| Compound | Space group | System | Functional | Remark | Result |
|---|---|---|---|---|---|
| In7GaAs4Sb4 | Pm | - | r2SCAN | - | lattice parameter a 7.708 angstrom; length of lattice vector b 4.434 angstrom; lattice constant c 14.75 angstrom |
| titanium(III) sulfide | No. 148 | Co substituting for Ti (site 2 of 3), 1/12 substitution | r2SCAN | - | lattice parameter a 5.958 angstrom; lattice constant c 17.28 angstrom; average distance from the dopant site to its 6 nearest neighbors 2.444 angstrom; volume change per atom 0.111 % |
| InAl3N4 (indium aluminum nitride) | No. 38 | - | r2SCAN | - | lattice parameter a 3.193 angstrom; length of lattice vector b 6.421 angstrom; lattice constant c 9.078 angstrom |
| V2AlF9 (vanadium aluminum fluoride) | No. 164 | Ti substituting for vanadium, 1/6 substitution | r2SCAN | - | lattice parameter a 5.343 angstrom; lattice constant c 6.566 angstrom; average distance from the dopant site to its 6 nearest neighbors 1.883 angstrom; volume change per atom 0.438 % |
| MgV2O4 | I41/amd | - | r2SCAN | not the ground state | lattice parameter a 5.934 angstrom; lattice constant c 8.389 angstrom |
| CSi7 | No. 6 | P substituting for Si (site 5 of 7), P doping level: 3.57% | r2SCAN | - | lattice parameter a 6.004 angstrom; length of lattice vector b 3.652 angstrom; lattice constant c 6.287 angstrom; average distance from the dopant site to its 4 nearest neighbors 2.277 angstrom; volume change per atom -0.580 % |
| CrB-type nickel monoboride | - | Sn substituting for Ni, 1/12 substitution | r2SCAN | - | lattice parameter a 3.066 angstrom; length of lattice vector b 7.387 angstrom; lattice constant c 2.987 angstrom; average distance from the dopant site to its 7 nearest neighbors 2.355 angstrom; volume change per atom 7.071 % |
| intermetallic LaZnAl | No. 129 | In substituting for Al, 1/8 substitution | r2SCAN | - | lattice parameter a 4.373 angstrom; lattice constant c 7.489 angstrom; average distance from the dopant site to its 4 nearest neighbors 2.775 angstrom; volume change per atom 1.408 % |
| As3Sc4Se | No. 221 | Br substituting for Se, 1/4 substitution | r2SCAN | - | lattice parameter a 5.481 angstrom; average distance from the dopant site to its 6 nearest neighbors 2.840 angstrom; volume change per atom 0.371 % |
| intermetallic NbPt9Ga2 | No. 123 | - | r2SCAN | - | lattice parameter a 3.940 angstrom; lattice constant c 11.75 angstrom |
| S6Se4Sn5 | No. 8 | Cl substituting for Se (site 3 of 4), 1/8 substitution | r2SCAN+D3(BJ) | - | lattice parameter a 13.83 angstrom; length of lattice vector b 3.727 angstrom; lattice constant c 14.31 angstrom; average distance from the dopant site to its 3 nearest neighbors 2.795 angstrom; volume change per atom 0.690 % |
| 413 MAX phase AlN3Ti4 | - | Ta substituting for Al, Ta doping level: 12.5% | r2SCAN | - | lattice parameter a 2.976 angstrom; lattice constant c 23.56 angstrom; average distance from the dopant site to its 12 nearest neighbors 2.922 angstrom; volume change per atom 0.397 % |